First-principles data

According to HSE06-D3(BJ)//r2SCAN+rVV10, the etch step (*Si)(*SiF)2SiF + H(g) → Si-H-Si, with the radical bridging the two atoms whose bond has parted (H• breaking the Si-Si chain bond) on Si(110), with one F on each top Si atom (1.25 nm² cell) (remark: its k-points omit Γ, so the gap may be too wide) has a calculated pre-reaction bandgap of the thin slab with surface states of 2.43 eV, a vacuum-aligned HOMO level of the starting slab of -7.40 eV and a slab LUMO energy vs. vacuum before the reaction step of -4.97 eV.
According to r2SCAN, diffusion of the Cu vacancy along the coincidence interface of Al-terminated θ-CuAl2(001) with Ti(0001) (3:15 coincidence cell, rotation angle 15°, Ti strained by 0.1% and -3.6%) (remark: this method missed its lab check; an idealized interface; metastable, as the host can rebuild around the defect; the host has moments that may be an artifact; not relaxed in its magnetic state; the interface was relaxed in a higher electronic state) has a migration activation energy Ea,m parallel to [010] of 1.76 eV, a migration activation energy Ea,m parallel to [-100] of 1.76 eV, a lowest-direction migration energy relative to bulk of 0.92 eV and a migration barrier in the easiest direction minus the bulk's, plus the segregation energy of 0.47 eV.
At the r2SCAN ΔSCF level, an In atom (with a share of the trapped electrons; neighbours O at 2.11, 2.12 and 2.12 Å; nearest metal In at 2.70 Å; 3.25 Å from the defect) at interstitial H (charge -1; as a hydroxyl; nearest metals Ga at 2.4 Å, Ga at 2.5 Å, In at 2.6 Å, Ga at 2.8 Å and In at 3.2 Å) in amorphous In-Ga-Zn oxide (In:Ga:Zn = 2:3:1) (remark: not checked against measurements; a learned potential made the glass; the structure isn't a minimum in HSE06; metals trap two of the electrons, and in HSE06 such forms are almost never as stable as charge +1; without the cell's charged background, about 0.2 eV higher per unit of positive charge) shows an In 3d XPS binding energy shift vs. the mean over In atoms in the defect-free film of -0.29 eV.
According to HSE06 + transition-state theory with r2SCAN prefactors, F on O's site in amorphous Ga-Zn oxide (Ga:Zn = 5:1) (mean over sites) (remark: a learned potential made the glass; not checked against measurements; a lower hop is often missed; one hop doesn't show how mobile it is) has a log₁₀ of the minimum-barrier F site-to-site hop rate (per s), charge +1, at 100 °C of -4.1, a log₁₀ of the minimum-barrier F site-to-site hop rate (per s), charge +1, at 250 °C of 0.9 and a log₁₀ of the minimum-barrier F site-to-site hop rate (per s), charge +1, at 400 °C of 3.6.
According to HSE06, the N_O-Sn_Hf associate in monoclinic HfO2 (charge 0, spin 1/2, on the O site with 3 Hf at a mean 2.08 Å, about C1 symmetry, nucleus: Hf with 6 O at 2.04 to 2.25 Å and 1 N at 2.19 Å, 2.19 Å from the atom with the most spin) (remark: this charge is never the stable one; the isotropic part lacks core polarization) has a ¹⁷⁷Hf HFC principal value Aii (lowest in magnitude) of -21.4 MHz, an intermediate-magnitude principal value of the ¹⁷⁷Hf hyperfine tensor of -21.6 MHz and a ¹⁷⁷Hf principal hyperfine coupling constant (largest in magnitude) of -23.8 MHz.
According to rev-vdW-DF2 with HSE06 band edges, the point defect Cu_i in antimonselite (Sb2Se3) (Δμi = 0 for all elements, relative to the elemental phases) (remark: a lower state may be missing; not checked against measurements) has a defect formation enthalpy with the Fermi energy at midgap of 0.18 eV and a ground-state defect charge for EF − EV = Eg/2 of 1 e.
At the r2SCAN level, the 36 Ga atoms in amorphous phase of In-Ga-Zn-O with 1:3:2 cation stoichiometry (quenched structure 6, no defects) (remark: such values missed their lab check; a learned potential made the glass) shows a mean abs(C_Q) of Ga-71 over all sites of 16.2 MHz, a mean gallium-71 quadrupolar coupling magnitude C_Q for the 26 atoms with 4 oxygen nearest neighbours of 16.7 MHz and a mean gallium-71 quadrupolar coupling magnitude C_Q for the 10 atoms with 5 oxygen nearest neighbours of 14.9 MHz.
According to HSE06, Ga on In's site next to interstitial F in bixbyite In2O3 (Ia-3) (charge 0, spin 1/2, on the In site with 6 O at a mean 2.18 Å, about C1 symmetry, nucleus: F with 2 In at 2.11 to 2.14 Å and 1 O at 2.34 Å, part of the defect, 2.34 Å from the atom with the most spin) has a N↑ − N↓ in the atom's Voronoi cell of 0.048 electrons, a spin-up minus spin-down s occupation in the atom's PAW sphere of 0.001 electrons and an integrated p spin density inside the atomic PAW sphere of 0.047 electrons.
According to ωB97X-D3(BJ), the transition state for the gas-phase protolysis reaction WCl4I + HI → WCl3I2 + HCl (reaction path with spin multiplicity 2) has a magnitude of ν_imag of 626 cm^-1, a Σq_Hirshfeld (atoms of reactant 1) of -0.06 e and a sum of atomic spin populations over the first reactant of 0.98.
According to HSE06, the point defect As_Mg in ZnMgSe2 (P-4m2) (atomically ordered alloy) has a d_min(As–Se), q = +2 of 2.48 Å, an As dopant offset from the lattice site at q = +2 of 0.01 Å, a d_min(As–Se), q = 0 of 2.53 Å, an As dopant offset from the lattice site at q = 0 of 0.67 Å, a d_min(As–Se), q = -1 of 2.54 Å and an As dopant offset from the lattice site at q = -1 of 0.89 Å.
At the harmonic transition-state theory on optB88-vdW//rev-vdW-DF2 level, the reaction MoOCl4* → MoOCl3* + Cl* on Si-terminated tetragonal MoSi2(112) precovered with 6.5 CH3 per nm² (1.24 nm² surface supercell) (remark: the same calculation in rev-vdW-DF2 missed its lab check on clean surfaces' barriers; the layer has a lower arrangement that the search missed; the barrier may be too high, as the path starts above the reactants' lowest state; the surface itself rearranges; the layer rearranges into a higher form than its reference, and a lower one may exist; may include a further rebuilding of the surface; any barrier to entering the layer is left out; may be too fast, as any rise to the separated fragments isn't counted) shows a base-10 logarithm of the reaction probability per incident gas molecule at 300 °C, if not blocked by the layer of 0.0.
According to DD-PBE0 on HSE06 geometries, Ti on Hf's site next to interstitial H in HfZrO4 (Pc) (polar orthorhombic phase, Hf and Zr in alternate (001) planes, charge -2, spin 1/2, about C1 symmetry, nucleus: O with 1 Hf at 2.02 Å, 1 Ti at 2.12 Å and 1 Zr at 2.13 Å, 2.12 Å from the atom with the most spin) has an isotropic part of the ¹⁷O hyperfine tensor of 2.15 MHz, a ¹⁷O dipolar hyperfine coupling T (A∥ = a_iso + 2T) of -2.11 MHz, an e²qQ/h for ¹⁷O of 1.65 MHz and a N↑ − N↓ in the atom's Voronoi cell of 0.016 electrons.
At the r2SCAN level, an O atom (bonded to 1 Ga and 2 Zn; to 1 In, 1 Ga and 2 Zn without the defect; 2.86 Å from the defect) at an O vacancy holding one H (charge -1; as H on metal; the missing O was bonded to 1 In, 1 Ga and 1 Zn; nearest metals Zn at 1.7 Å, In at 1.9 Å, Ga at 2.3 Å, Ga at 2.6 Å and Ga at 3.1 Å) in a-InGaZnO4 (remark: such values missed their lab check; a learned potential made the glass; it may ionize in a larger cell; metals trap two of the electrons, and in HSE06 such forms are almost never as stable as charge +1; the sign means little, as η is near 1) shows an oxygen-17 quadrupolar coupling C_Q of 4.31 MHz and a ηQ of 0.97.
According to HSE06-D3//r2SCAN+rVV10, HNMe2 adsorbed on GaN(10-10), with one NH2 on each top Ga and one H on each top N (coverage 1.01 per nm², intact) (remark: not checked against measurements) has a ΔE_ads (negative means binding) of -0.59 eV.
According to r2SCAN+rVV10//rev-vdW-DF2, solid Mg(C2H12B2N)2(thf) (C2H12B2N has SMILES [BH3-][N+]([BH3-])(C)C) (molecular crystal, space group Cc, 2 formula units per primitive cell) (remark: the same calculation in rev-vdW-DF2 missed its lab check on differences between like compounds; melting and decomposition are ignored) has a common logarithm of the equilibrium vapor pressure in Pa at 25 °C of -3.0, a common logarithm of the equilibrium vapor pressure in Pa at 100 °C of 0.9, a common logarithm of the equilibrium vapor pressure in Pa at 150 °C of 2.8, a common logarithm of the equilibrium vapor pressure in Pa at 200 °C of 4.3 and a sublimation temperature at 1 Torr vapor pressure of 403 K.
According to r2SCAN, interfacial H at coincident W(001)/TiN(001) (areal solute density 1/0.80 nm⁻², commensurate 8:9 surface cells, θ = 45°, ε(TiN) = -0.2%, -0.2%) (remark: this method missed its lab check; an idealized interface, with no sites tried inside the TiN) has an effect of solute on work of separation, per solute atom, Rice-Wang (positive = cohesion-enhancing, negative = embrittling), TiN-side fracture surface carrying the solute of 0.49 eV and a solute-induced change in the work of separation per unit area, with the solute left on the TiN fracture surface of 0.10 J/m².
According to ωB97M-V/SMD//B3LYP-D4, H3O⁺-promoted hydrolysis in water of the Hf-O bond in HfF3-OSi(OH)3, a cluster model of hafnium silicate (reactants plus 3 explicit H2O, etchant conc. 1 M, hydrolysis route) (remark: this method missed its lab check; includes the metal's uptake of water; the metal may hold too few waters; forms with a further bridge, which can be much lower, were left out) has a ΔG‡ (Hf–O cleavage, 25 °C, vs. separated reactants) of -48.0 kJ mol⁻¹.
At the optB88-vdW//rev-vdW-DF2 level, the transfer of one hydrogen atom from H2O* to the surface, leaving OH*, on Mo(321) initially covered with 2.4 Cp rings/nm² (1.67 nm² surface supercell) (remark: the same calculation in rev-vdW-DF2 missed its lab check on clean surfaces' barriers; the layer has a lower arrangement that the search missed) shows an activation barrier relative to the adsorbed reactant of 0.39 eV.
According to harmonic transition-state theory on rev-vdW-DF2, the reaction Zr(N(CH3)2)(Cp)* → Zr(N(CH3)2)* + (Cp)* on Al-terminated D023-ZrAl3(110) (remark: this method missed its lab check on barriers) has a log10 of the rate constant of the forward reaction in s⁻¹ at 200 °C of -9.1, a log10 of the rate constant of the forward reaction in s⁻¹ at 300 °C of -4.9, a log10 of the rate constant of the forward reaction in s⁻¹ at 400 °C of -2.0 and a lg(k_rev/s⁻¹) at 300 °C, site-normalised, unit coverages of 7.6.
According to r2SCAN+rVV10, the band of the O-H stretch of OH bonded to Si (3 modes per cell) at the reacting site before the step O-H* + MoO2Cl2 → O-MoO2Cl* + HCl on Si0.5Ge0.5(100), with OH on each dimer's Si and H on its Ge, on alternate sides of the row (1.2 nm² cell) (remark: one random arrangement of the alloy) has a lowest harmonic frequency in the band of 3798 cm^-1 and a highest harmonic frequency in the band of 3805 cm^-1.
At the ωB97M-V//r2SCAN+rVV10 level, the ligand transfer F* + HBr → Br* + HF, which hands Br to a top La atom (originally bonded to 9 F) on LaF3(0001) (1.33 nm² cell) (remark: r2SCAN+rVV10 missed its lab check on barriers; a lower path may exist; a more strongly bound state lies off this path) shows an Ea,overall (largest rise from any state to a later one, incl. desorption) of 0.50 eV.
At the transition-state theory with Eckart tunneling on PBE0-D3(BJ)//ωB97X-D3(BJ) level, the vapor-phase conversion of Ti(CH3)Cl3 to Ti(CH3N(CH3)NH)(CH3)Cl2 by protonolysis with (CH3)2NNH2 (byproduct HCl) (remark: the same calculation in ωB97M-V missed its lab check on rates) shows a log₁₀ of the rate coefficient in cm³ molecule⁻¹ s⁻¹ at 100 °C in the high-pressure limit of -17.8, a log₁₀ of the rate coefficient in cm³ molecule⁻¹ s⁻¹ at 200 °C in the high-pressure limit of -17.4, a log₁₀ of the rate coefficient in cm³ molecule⁻¹ s⁻¹ at 300 °C in the high-pressure limit of -17.1 and a log₁₀ of the rate coefficient in cm³ molecule⁻¹ s⁻¹ at 400 °C in the high-pressure limit of -16.8.
According to PBEsol ΔSCF on r2SCAN+rVV10 geometries, a surface Zr atom (bonded to 6 O, and to N of the adsorbate; 0.9 Å below the adsorbate-free surface's top heavy atom; one of 2 alike) beside intact adsorbed Ti(NMe2)4 on pristine monoclinic ZrO2(-111) (at a coverage of 0.75/nm²) (remark: its lab check passed, but had no case like this; its calibration, in a metal, may not carry over; less sure for a transition metal in a compound) has a Zr 3d5/2 core-level binding energy (CLBE, from the surface's pre-adsorption vacuum level, aligned to one measured peak) of 186.11 eV.
According to r2SCAN+rVV10, the reaction Si-O + CH3OH → Si-OCH3 + H-O of one molecule with one Si-O bond in a-SiO2 with OH:Si = 1:6 (Si36O75H6 cell) (molecule alongside, prior to cleavage of one 1.63 Å bond chosen for its low-lying saddle point, between the attacked Si (bonded to 4 O) and the leaving O (bonded to 2 Si, angle at O 138°)) (remark: the glass is a bond-switching model) has a Bader charge on Si at the site of attack of 3.26 e, a partial charge (Bader) on the leaving O of -1.63 e, an atoms-in-molecules (AIM) net charge of the molecule's oxygen of -1.19 e and a Bader charge of the transferred hydrogen of 0.62 e.
At the PBE0-D3(BJ)//ωB97X-D3(BJ) level, the gas-phase dissociative electron attachment e⁻ + Pt(OH)(Me-amd) → Pt(Me-amd) + OH⁻ (Me-amd: N,N'-dimethylacetamidinato) (remark: not checked against measurements) shows a thermodynamic threshold energy at 0 K of 2.57 eV.
According to r2SCAN+rVV10, the Bi_3 cluster on a 1T-PtSe2 monolayer (lowest-energy geometry found, no chemical reaction with the support) (remark: this method missed its lab check) has a cluster binding energy per atom vs. separated adatoms on the surface (positive = bound) of 1.18 eV, an energy cost of splitting off one atom as an isolated adatom of 1.90 eV and a per-atom atomization energy of the supported cluster, to free atoms and the bare surface of 1.81 eV.
According to LAK on r2SCAN geometries, an O atom (bonded to 1 In and 2 Ga; 2.32 Å from the defect) at interstitial H (charge -1; as H on metal; nearest metals Ga at 1.6 Å, Ga at 1.8 Å, Ga at 2.9 Å, Ga at 3.1 Å and In at 3.2 Å) in amorphous In-Ga oxide (In:Ga = 1:2) (remark: such values missed their lab check; a learned potential made the glass; usually not the lowest form at this charge; includes a lasting rearrangement of the glass) has an oxygen-17 quadrupolar coupling C_Q of 5.45 MHz.
At the r2SCAN ΔSCF level, the nearest metal to an H on metal at an O vacancy holding one H (charge +1) in amorphous phase of In-Ga-Zn-O with 5:1:3 cation stoichiometry (remark: not checked against measurements; a learned potential made the glass; without the cell's charged background, about 0.2 eV higher per unit of positive charge; some sites include a lasting rearrangement of the glass) shows a mean Zn 2p core-level binding-energy shift over 6 Zn sites (relative to the Zn mean in the defect-free film) of 0.55 eV, a minimum Zn 2p core-level binding-energy shift over 6 Zn sites (relative to the Zn mean in the defect-free film) of 0.38 eV and a Zn 2p chemical shift with respect to the average Zn 2p binding energy in the defect-free film, highest of 6 sites where that atom is zinc of 0.83 eV.
At the B3LYP-D4/C-PCM level, the first transition state (TS1) for breaking the Si-N bond of the Si3N4 model cluster Si(NH2)2F-NHSiH3 with OH⁻(aq) (6 further explicit waters, etchant at 1 mol/L, associative path; at this point: Si-O forms and H transfer) shows a silicon–nitrogen separation along the bond to the leaving group of 1.720 Å, a magnitude of the imaginary frequency ν‡ of 105 cm^-1, a length of the forming Si–O bond of 2.647 Å and an entering group–reaction centre–leaving group angle of 78 deg.
At the r2SCAN+rVV10 level, a surface Ti atom (bonded to H and 5 N; 0.1 Å below the adsorbate-free surface's top heavy atom) beside reacted SiH3Cl (split into SiH3 (on N and Ti) and Cl (on Ti)) on bare TiN (100) substrate (at a coverage of 0.86/nm²) (remark: other products may be lower) shows a length of the Ti–H bond of 1.97 Å, a shortest Ti–N bond of 2.02 Å and a maximum Ti–N bond length of 2.25 Å.
At the PBE0-D3(BJ)//ωB97X-D3(BJ) level, the vapor-phase conversion of MoBr4 to Mo(CH3N(CH3)NH)Br3 by protonolysis with (CH3)2NNH2 (byproduct HBr) (remark: the same calculation in ωB97M-V missed its lab check on transition metals' reaction enthalpies) shows a ΔH of reaction at 298 K of -13.9 kJ mol⁻¹.
At the HSE06 level, the point defect Re_Si in zircon (ZrSiO4) shows a zero-phonon line (ZPL) for hole capture at q = 0 of 3.73 eV, a dFC (hole capture, initial charge state 0) of 1.15 eV, an average phonon energy ⟨ħω⟩ for hole trapping at a defect of charge 0 of 85 meV, a lower-bound estimate of the Huang–Rhys parameter S for hole trapping in charge state 0 of 13.6, a classical barrier ΔEb for non-radiative hole capture in the 0 charge state of 1.45 eV and an emission maximum assuming radiative hole capture by a center of charge 0 of 2.58 eV.